Compound, Space group, Case, Method, Result
Mg5Tl2In12Si5Sb4P20, I-42m, -, DFT-r2SCAN, density 4.28 g/cc; cohesion energy 3.35 eV per atom
AgBa₂F₂LiTe₂, P4̄m2, -, DFT-HSE06, theoretical smallest direct gap 2.91 eV; theoretical band gap with SOC 2.66 eV; density 5.67 g/cc; energy above the convex hull of competing phases 21 meV/atom
Mo₄Na₂O₁₃, P1̄, -, DFT-r2SCAN, magnetic moment per atom 0.00 Bohr magnetons per atom
Al₄Zn, R3̄m, (011̄5) facet, DFT-r2SCAN, specific surface energy 0.87 J/m2
AlCu, Pmma, (011) facet, DFT-r2SCAN, specific surface energy 1.13 J/m2
KMgSb, P4/nmm, -, DFT-HSE06, theoretical smallest direct gap 1.87 eV; theoretical band gap with SOC 1.66 eV
AlB₆C₆Li₃, P3̄1m, -, r2SCAN+rVV10, magnetic moment per atom 0.00 Bohr magnetons per atom
BiO₅Re, P1̄, -, r2SCAN+rVV10, shear modulus G 14 GPa; modulus of elasticity in tension 37 GPa
KLiTlGaF6, F-43m, (100) surface, DFT-r2SCAN, specific surface energy 0.42 J/m2
Ca₂HfO₆Ti, R3, -, DFT-r2SCAN, density 5.51 g/cc; energy above the convex hull of competing phases 30 meV/atom; cohesion energy 6.75 eV per atom
AsNiRh, P4/nmm, -, rev-vdW-DF2, enthalpy of formation -0.38 eV per atom
CsCuS, Cmcm, -, rev-vdW-DF2, volume per atom 33.1 Å³ per atom
ScTiFe4, F-43m, (110) surface, DFT-r2SCAN, specific surface energy 2.43 J/m2
HIn₂S₆Ta₃, P3̄c1, -, r2SCAN+rVV10, enthalpy of formation -0.97 eV per atom
Bi₂Mg₅NiO₉, Aem2, -, r2SCAN+U, magnetic moment per atom 0.00 Bohr magnetons per atom
Li₅N₃Ni₃, P6̄2m, -, DFT-r2SCAN, shear modulus G 51 GPa; modulus of elasticity in tension 127 GPa